{"compound": "β-Al2TiO5", "space_group": "Cmcm", "system": "Pd substituting for Al, 25% Pd", "method": "DFT-PBEsol", "total spin magnetic moment of the cell [μ_B]": 1, "largest on-site spin moment [μ_B]": 0.513}
{"compound": "Cu3In2GaSe6", "space_group": "C2, no. 5", "system": "Cd(Cu) defect (site 2 of 4), site fraction 1/6", "method": "hybrid DFT (HSE06)", "remark": "doubtful: it includes the strain energy of another functional's geometry", "energy of substitution [eV]": 0.8}
{"compound": "L12 Ni3Si", "system": "Sb(Si) defect, site fraction 1/8", "method": "DFT-PBEsol", "energy of substitution [eV]": 1.7}
{"compound": "Mg5YPt", "space_group": "Cmcm, no. 63", "system": "Cu(Pt) defect, site fraction 1/6", "method": "SOGGA11", "remark": "doubtful: it includes the strain energy of another functional's geometry", "energy of substitution [eV]": 2.3}
{"compound": "Cu2NiZnTe4", "space_group": "I-42m, no. 121", "system": "Se(Te) defect, site fraction 1/16", "method": "DFT (r2SCAN)", "DOS within ~0.4 eV of EF [states/eV per atom]": 0.681}
{"compound": "μ-phase Ta7Ni6", "system": "(10-11) face, t_film = 8.3 Å", "method": "DFT-PBEsol", "theoretical energy gap [eV]": 0.0}
{"compound": "NbCr2Se6", "space_group": "C2/m", "system": "sheet, 1 layer", "method": "vdW-DF2", "remark": "doubtful: it includes the strain energy of another functional's geometry", "ΔEf [eV atom⁻¹]": -0.5}
{"compound": "Ti5Te4", "space_group": "I4/m, no. 87", "method": "PBEsol+DMFT", "long-time d-shell moment in the paramagnet (maximum over sites) [μ_B]": 0.253, "maximum equal-time d-shell moment [μ_B]": 1.705}